crystal & method & remark & result \\
\hline
gas-phase reaction AlMe3 → AlMe2 + Me & ωB97M(2)//PBE0-D3(BJ) & not checked against measurements & bond strength as the dissociation enthalpy at T = 298 K 351.7 kJ/mol \\
gas-phase reaction BiMeCl2 → BiCl2 + Me & PBE0-D3(BJ) & not checked against measurements & bond strength as the dissociation enthalpy at T = 298 K 207.1 kJ/mol; reaction entropy ΔS_r (298 K, 1 bar) 149 J/(mol K) \\